Simulation summary

compound & symmetry & system & theory & result \\
\hline
hafnium cobalt silicide HfCoSi & Pnma & (010)-oriented surface, t$_{film}$ = 3.8 Å & vdW-DF-C09 & work function 4.0 eV \\
vanadium iron antimonide VFeSb & P6$_3$/mmc & - & r²SCAN & density of states within about 0.4 eV of the Fermi level 1.140 states/eV per atom; spin polarisation near the Fermi level -0.70 %; largest spin moment on one atom 2.160 μB \\